{"compound": "CsAc3Sb2Te2", "space_group": "R-3m, #166", "method": "r2SCAN+rVV10", "V/N [Å3/atom]": 42.1}
{"compound": "Lu12AuTa3O28", "space_group": "P-1, #2", "method": "r2SCANh", "V/N [Å3/atom]": 12.5}
{"compound": "Sr3Al2O5Te", "space_group": "P4/mmm", "method": "r2SCAN", "V/N [Å3/atom]": 15.1}
{"compound": "Ga3Mo6N4", "space_group": "P-6m2, #187", "method": "r2SCAN", "V/N [Å3/atom]": 12.2}
{"compound": "LiMn2Si2Te6", "space_group": "R-3", "method": "r2SCAN", "V/N [Å3/atom]": 28.5}
{"compound": "Cd2Fe(BF4)2F6", "space_group": "P-1, #2", "method": "HSEsol", "V/N [Å3/atom]": 13.6}
{"compound": "PdIn14Ge6S28", "space_group": "P-1, #2", "method": "r2SCANh", "V/N [Å3/atom]": 22.8}
{"compound": "Ba2Sr4NiCoFeMo3O18", "space_group": "P3, #143", "method": "r2SCAN", "V/N [Å3/atom]": 12.5}
{"compound": "CsScTe2", "space_group": "I4/mcm", "method": "r2SCAN", "V/N [Å3/atom]": 41.3}
{"compound": "Ta6N5", "space_group": "R-3m", "method": "r2SCAN", "V/N [Å3/atom]": 11.4}
{"compound": "Cu3HgTeI3", "space_group": "R3m, #160", "method": "r2SCAN", "V/N [Å3/atom]": 29.7}
{"compound": "Li2Ni4O5", "space_group": "P-3m1, #164", "method": "r2SCAN+U+rVV10", "V/N [Å3/atom]": 8.7}